First-principles data

Task: estimate the PBEsol result for the band of the Al-O stretch of OH bonded to Al and Hf (mixed with the rock of CH2 bonded to Al and C; one mode per cell) at the reacting site after the step O-H* + AlEt3 → O-AlEt2* + C2H6 on OH-covered monoclinic HfO2(-111) (2.3 terminal OH nm⁻², 2.3 bridging OH nm⁻²) (lateral cell size 1.3 nm²) (remark: not checked against measurements; the product may have lower forms).
Answer: IR intensity per cell with the field normal to the surface 0.0 km/mol

Q: What does rev-vdW-DF2 give for the band of the bend of OH bonded to Si (the lower in wavenumber of 2 such; 2 modes per cell) at the reacting site after the step O-H* + SiMe3(OMe) → O-SiMe2(OMe)* + CH4 on amorphous SiO2 surface with 4.1 OH groups per nm² (lateral cell size 1.5 nm²) (remark: such values missed their lab check in r2SCAN+rVV10; one small patch, and a learned potential made the glass; the product may have lower forms)?
A: The intensity-weighted ⟨ν̃_harm⟩ is 1086 cm-1.